Calculated properties

Q: What does r2SCAN+rVV10 give for the (310) face of Nb3WC4 (niobium tungsten carbide) (space group Pm-3m, #221)?
A: The surface formation energy is 2.3 J/m².

Task: estimate the r²SCAN result for the (111) surface of Mn3Fe8Si5 (space group Pm-3m).
Answer: surface formation energy 2.2 J/m²